{"compound": "Sc2SbSe", "space_group": "Pmmn", "method": "DFT (r2SCAN)", "electron phonon coupling lambda": 0.21, "three lowest branches share of lambda [%]": 10, "superconducting temperature [K]": 0.00, "superconducting temperature anisotropic [K]": 0.00, "Sommerfeld coefficient with phonon enhancement [mJ/(K² mol of formula units)]": 4.9, "states of both spins at Fermi level [per eV per atom]": 0.43}
{"compound": "Zr6Bi2P", "space_group": "P-62m", "method": "DFT (r2SCAN)", "electron phonon coupling lambda": 0.62, "three lowest branches share of lambda [%]": 21, "superconducting temperature [K]": 2.8, "superconducting temperature anisotropic [K]": 3.0, "superconducting temperature by McMillan's formula [K]": 3.1, "superconducting temperature by Allen and Dynes formula [K]": 3.2}